1. intermediate in the aqueous cleavage of the Si-O bond of Si(OH)3-OPO(OH)2 (a cluster model of phosphosilicate glass) by HF with H3PO4, 3 further explicit waters, etchant at 1 mol/L, its parts already together, associative path; at this point: adduct: B3LYP-D4/C-PCM Si-O distance (bond to the leaving group) 1.780 Å, Si-F distance (new bond) 1.712 Å, angle between the new bond and the bond to the leaving group 178 degrees